First-principles data

Calculations on tetragonal Pt₂Si (ε_biax = -2.4% in the (100) plane) with DFT (r2SCAN) yield a c-axis length of 5.821 Å, a theoretical density of 15.27 g/cm^3, an average nearest-neighbour interatomic distance of 2.423 Å, a minimum first-shell coordination distance d_min of Si of 2.423 Å, a distance from silicon to the furthest atom in its first coordination sphere of 2.488 Å and a relative change in the (100) interplanar spacing of 3.007 %. As measured, unstrained Pt2Si (I4/mmm) has a density of 16.268 g/cm³ (X-ray). As measured, unstrained Pt2Si (α, ZrH2 type, I4/mmm) has a = 3.933, c = 5.91 Å (at 34 at.% Si). With DFT (r2SCAN), we obtain for WGe2 (I4/mmm) (+1.5% uniaxial strain along [100]) a c-axis length of 8.162 Å, a theoretical density of 12.00 g/cm^3, an average nearest-neighbour interatomic distance of 2.669 Å, a minimum first-shell coordination distance d_min of Ge of 2.649 Å, a distance from germanium to the furthest atom in its first coordination sphere of 2.763 Å and a mean ε_trans of -0.329 %. As measured, WGe2 (MoSi2 type, I4/mmm) has a = 3.337, c = 8.276 Å (W-rich limit of homogeneity range, quenched from 77 kbar synthesis, X-ray powder diffraction). As measured, unstrained WGe2 (MoSi2 type, I4/mmm) has a density of 12.1 g/cm³ (X-ray density, Ge-rich limit of homogeneity range, X-ray powder diffraction). Calculations on AgCuSe₄SiZn (I4̄) (ε_biax = +1% in the (100) plane) with hybrid DFT (HSE06) yield a c-axis length of 11.81 Å, a theoretical density of 5.215 g/cm^3, an average nearest-neighbour interatomic distance of 2.388 Å, a minimum first-shell coordination distance d_min of Si of 2.302 Å, a distance from silicon to the furthest atom in its first coordination sphere of 2.303 Å and a relative change in the (100) interplanar spacing of -1.250 %. Calculations on corundum-type O₃V₂ (R3̄c) (ε_biax = -3.6% in the (101̄0) plane) with DFT (r2SCAN) yield a c-axis length of 13.51 Å, a theoretical density of 5.127 g/cm^3, an average nearest-neighbour interatomic distance of 1.929 Å, a minimum first-shell coordination distance d_min of V of 1.922 Å, a distance from vanadium to the furthest atom in its first coordination sphere of 2.065 Å and a relative change in the (101̄0) interplanar spacing of 4.436 %. As measured, unstrained O3V2 (corundum, R-3c) has a = 4.952, c = 14.003 Å (single crystal, metallic phase) and a density of 4.87 g/cm³ (given as specific gravity). Calculations on ClH₃Si (Cmc2₁) (P = 4 GPa) with HSE06+D3 yield a c-axis length of 7.723 Å, a theoretical density of 1.751 g/cm^3, an average nearest-neighbour interatomic distance of 1.585 Å and an average nearest-neighbor distance at the 4-coordinate Cl site of 2.425 Å. With DFT (r2SCAN), we obtain for Cd₃HgS₂Se₂ (R3m) (ε_biax = +1% in the (101̄0) plane) a c-axis length of 42.10 Å, a theoretical density of 5.740 g/cm^3, an average nearest-neighbour interatomic distance of 2.595 Å, a minimum first-shell coordination distance d_min of Cd of 2.553 Å, a distance from cadmium to the furthest atom in its first coordination sphere of 2.671 Å and a relative change in the (101̄0) interplanar spacing of -1.118 %. With DFT (r2SCAN), we obtain for Ga (R3̄m) (P = 3 GPa) (remark: doubtful: two programs disagree under PBEsol) a c-axis length of 18.10 Å. Calculations on Mg2ZnN2 (I4/mmm) (-2.4% biaxial strain in the (100) plane) with DFT (r2SCAN) yield a c-axis length of 11.87 Å, a theoretical density of 4.154 g/cm^3, an average nearest-neighbour interatomic distance of 1.919 Å, a minimum first-shell coordination distance d_min of N of 1.805 Å, a distance from nitrogen to the furthest atom in its first coordination sphere of 1.805 Å and a relative change in the (100) interplanar spacing of 0.660 %. Calculations on Na₂O₆SeSi (R3) (ε_biax = +2.25% in the (112̄0) plane) with DFT (r2SCAN) yield a c-axis length of 16.18 Å, a theoretical density of 3.802 g/cm^3, an average nearest-neighbour interatomic distance of 1.887 Å, a minimum first-shell coordination distance d_min of Si of 1.775 Å, a distance from silicon to the furthest atom in its first coordination sphere of 1.825 Å and a relative change in the (112̄0) interplanar spacing of -1.014 %. With DFT (r2SCAN), we obtain for CsKZrF6 (P312) (remark: doubtful: two programs disagree under PBEsol) a c-axis length of 5.788 Å. Calculations on O₄STe (Ima2) with hybrid DFT (HSE06) (remark: doubtful: two programs disagree under PBEsol) yield a c-axis length of 4.558 Å. Calculations on Al4AsSb3 (I-42m) with DFT-PBEsol (remark: doubtful) yield a c-axis length of 12.07 Å. Calculations on O₂Sr (I4/mmm) with DFT (r2SCAN) (remark: doubtful: two programs disagree under PBEsol) yield a c-axis length of 6.675 Å. In the lab, it shows c = 6.59 Å (CaC2 type). With DFT (r2SCAN), we obtain for FInMoO₄ (C2/m) (ε_[001] = -1.5%, uniaxial) (remark: doubtful: two programs disagree under PBEsol) a c-axis length of 8.217 Å. Calculations on Se₂Te (R3̄m) (ε_[11̄00] = +1.5%, uniaxial) with HSE06+D3 yield a c-axis length of 19.03 Å, a theoretical density of 5.574 g/cm^3, an average nearest-neighbour interatomic distance of 2.792 Å, a minimum first-shell coordination distance d_min of Te of 2.792 Å, a distance from tellurium to the furthest atom in its first coordination sphere of 2.799 Å and a mean ε_trans of -0.392 %. Calculations on tetragonal O₂Zr (ε_biax = -2% in the (100) plane) with DFT (r2SCAN) yield a c-axis length of 5.121 Å, a theoretical density of 6.182 g/cm^3, an average nearest-neighbour interatomic distance of 2.077 Å, a minimum first-shell coordination distance d_min of Zr of 2.065 Å, a distance from zirconium to the furthest atom in its first coordination sphere of 2.100 Å and a relative change in the (100) interplanar spacing of 1.587 %. In experiments on unstrained O2Zr (tetragonal, P42/nmc), a = 3.64, c = 5.27 Å and the density is 6.1 g/cm³. With rVV10, we obtain for Pb₃SeSn₂Te₄ (R3m) (remark: doubtful) a c-axis length of 56.10 Å. With DFT (r2SCAN), we obtain for V2Ir3 (Immm) (at 12 GPa) (remark: doubtful) a c-axis length of 13.69 Å. Calculations on C₂MgMnO₆ (R3̄) (ε_biax = -1% in the (101̄0) plane) with hybrid DFT (HSE06) yield a c-axis length of 15.25 Å, a theoretical density of 3.406 g/cm^3, an average nearest-neighbour interatomic distance of 1.449 Å, a minimum first-shell coordination distance d_min of Mn of 2.190 Å, a distance from manganese to the furthest atom in its first coordination sphere of 2.210 Å and a relative change in the (101̄0) interplanar spacing of 0.687 %. With r2SCAN+D3(BJ), we obtain for trigonal Se (P3121) (remark: doubtful: two programs disagree under rev-vdW-DF2) a c-axis length of 5.022 Å, an average nearest-neighbour interatomic distance of 2.384 Å, a minimum first-shell coordination distance d_min of Se of 2.384 Å and a distance from selenium to the furthest atom in its first coordination sphere of 2.384 Å. In experiments on it, a = 4.364, c = 4.959 Å (trigonal A8, 298 K). Calculations on wurtzite ZnTe (P63mc) (-1.2% biaxial strain in the (10-10) plane) with DFT (r2SCAN) yield a c-axis length of 7.015 Å, a theoretical density of 5.691 g/cm^3, an average nearest-neighbour interatomic distance of 2.632 Å, a minimum first-shell coordination distance d_min of Zn of 2.632 Å, a distance from zinc to the furthest atom in its first coordination sphere of 2.643 Å and a relative change in the (101̄0) interplanar spacing of 0.897 %. Experiment gives unstrained ZnTe (wurtzite, P63mc) a = 4.31, c = 7.09 Å (298 K). Experiment gives unstrained ZnTe (zincblende, F-43m) a density of 5.7 g/cm³. Calculations on D022 Al₃Nb (ε_[100] = -0.5%, uniaxial) with DFT (r2SCAN) yield a c-axis length of 8.582 Å, a theoretical density of 4.591 g/cm^3, an average nearest-neighbour interatomic distance of 2.707 Å, a minimum first-shell coordination distance d_min of Nb of 2.707 Å, a distance from niobium to the furthest atom in its first coordination sphere of 2.880 Å and a mean ε_trans of 0.117 %. In the lab, unstrained Al3Nb (DO22, I4/mmm) shows a density of 4.5 g/cm³ (approximate). In the lab, unstrained Al3Nb (I4/mmm) shows a = 3.841, c = 8.641 Å. Calculations on Ag₂Cl₆NaSc (R3̄) (ε_[11̄00] = -1%, uniaxial) with DFT (r2SCAN) yield a c-axis length of 17.78 Å, a theoretical density of 3.453 g/cm^3, an average nearest-neighbour interatomic distance of 2.548 Å, a minimum first-shell coordination distance d_min of Sc of 2.495 Å, a distance from scandium to the furthest atom in its first coordination sphere of 2.498 Å and a mean ε_trans of 0.343 %. With DFT (r2SCAN), we obtain for MgN₂Sn (I4̄2d) (ε_[100] = -1%, uniaxial) a c-axis length of 9.609 Å, a theoretical density of 5.106 g/cm^3, an average nearest-neighbour interatomic distance of 2.079 Å, a minimum first-shell coordination distance d_min of N of 2.075 Å, a distance from nitrogen to the furthest atom in its first coordination sphere of 2.091 Å and a mean ε_trans of 0.380 %.